Computed values

Sr2Mg3Zn6 (space group Cmmm) / DFT-r2SCAN / mean Bader charge on strontium atoms 1.41 e / mean Bader charge on magnesium atoms 1.22 e / mean Bader charge on zinc atoms -1.08 e
LaCo2Al (space group R-3m) / DFT-r2SCAN / atomic volume 20 A^3/atom
Co(BC4N4)2·2H2O (space group C2, no. 5) / r²SCAN+rVV10 / linear pressure coefficient of Eg -16.8 meV/GPa / calculated change in band gap per unit volumetric strain 0.37 eV / calculated dE_g^dir/d ln V 0.44 eV / normalized volume derivative of the magnetic moment, (V/M)(dM/dV) -0.01 / inverse volume compressibility 21.8 GPa
GaMnNiZn (space group F-43m, no. 216) / DFT-r2SCAN / imaginary dielectric function ε2 (interband only) at 0.5 eV 15 / imaginary dielectric function ε2 (interband only) at 0.75 eV 10 / imaginary dielectric function ε2 (interband only) at 1 eV 8.4 / imaginary dielectric function ε2 (interband only) at 1.25 eV 8.4 / imaginary dielectric function ε2 (interband only) at 1.5 eV 9.0 / imaginary dielectric function ε2 (interband only) at 2 eV 7.8
BaMgVF6 (space group P-31c) / r²SCAN+U / me* (∥ ab) 0.55 m₀ / me*[001] 0.58 m₀
La2RuZn (space group P21/m, no. 11) / DFT-r2SCAN / unsigned quadrupole coupling constant (QCC) of Zn 11.6 MHz / highest Zn NQR frequency 3.44 MHz
Ca2N3Re (space group C2/c, no. 15) / DFT-r2SCAN / mean Bader charge on calcium atoms 1.48 e / mean Bader charge on rhenium atoms 1.62 e / mean Bader charge on nitrogen atoms -1.52 e
Ga2Pd9Zr (space group P4/mmm, no. 123) / DFT-r2SCAN / minimum Pd–Ga interatomic distance 2.70 Å / first-neighbor distance r(Pd–Pd) 2.74 Å / minimum Zr–Pd interatomic distance 2.80 Å